DFT results

Task: estimate the r2SCAN result for tetragonal TiAg2BeS4 (I-42m) (-1% uniaxial strain along [100]) (remark: without LO-TO splitting).
Answer: highest zone-center phonon 478 cm⁻¹

Q: What does PBEsol give for cubic TaInSr2O6 (Fm-3m) (remark: without LO-TO splitting)?
A: The highest zone-center phonon is 865 cm⁻¹.

Task: estimate the r2SCAN result for tetragonal IrCo3Nb4 (I4/mmm) (-3% uniaxial strain along [110]) (remark: without LO-TO splitting).
Answer: highest zone-center phonon 276 cm⁻¹

Task: estimate the PBEsol result for rhombohedral ZnCd3STe3 (R3m) (-3% biaxial strain in the (11-20) plane) (remark: without LO-TO splitting).
Answer: highest zone-center phonon 279 cm⁻¹

Q: What does PBEsol give for Rb2PdH2 (I4/mmm) (remark: without LO-TO splitting)?
A: The highest zone-center phonon is 1685 cm⁻¹.

Q: What does SevenNet-l3i5 (machine-learned potential) give for Zr2MoAg (P4/mmm) (remark: doubtful: it relaxed to a cell whose proportions differ from the given one's by over 8%; without LO-TO splitting)?
A: The highest zone-center phonon is 183 cm⁻¹.

Q: What does PBEsol give for tetragonal ZrCs2Br5I (I4mm) (-1.6% biaxial strain in the (100) plane) (remark: without LO-TO splitting)?
A: The highest zone-center phonon is 227 cm⁻¹.

Q: What does PBEsol give for orthorhombic AgIrCaBaN (Imma) (-0.5% biaxial strain in the (001) plane) (remark: without LO-TO splitting)?
A: The highest zone-center phonon is 906 cm⁻¹.

Task: estimate the PBEsol result for orthorhombic ZrSc2N (Immm) (remark: without LO-TO splitting).
Answer: highest zone-center phonon 509 cm⁻¹

Task: estimate the r2SCAN result for monoclinic AgBaI2Br (C2) (remark: without LO-TO splitting).
Answer: highest zone-center phonon 138 cm⁻¹

Task: estimate the HSE06 result for tetragonal Sn3NiBa (I4mm) (-2% biaxial strain in the (001) plane) (remark: without LO-TO splitting).
Answer: highest zone-center phonon 198 cm⁻¹

Q: What does PBEsol give for tetragonal Ga3Sc2La (P4/mmm) (-1.6% biaxial strain in the (001) plane) (remark: without LO-TO splitting)?
A: The highest zone-center phonon is 229 cm⁻¹.

Task: estimate the r2SCAN result for Au5Ag (Cmmm) (+1% uniaxial strain along [010]) (remark: without LO-TO splitting).
Answer: highest zone-center phonon 147 cm⁻¹

Task: estimate the r2SCAN result for Cu2CoSnS4 (I-42m) (remark: not the ground state; without LO-TO splitting).
Answer: highest zone-center phonon 343 cm⁻¹

Task: estimate the PBEsol result for orthorhombic Ta2Nb2CN2 (Imm2) (remark: without LO-TO splitting).
Answer: highest zone-center phonon 705 cm⁻¹

Q: What does MEAM (force field) give for trigonal Si3C (P-3m1) (+1% uniaxial strain along [11-20]) (remark: without LO-TO splitting)?
A: The highest zone-center phonon is 802 cm⁻¹.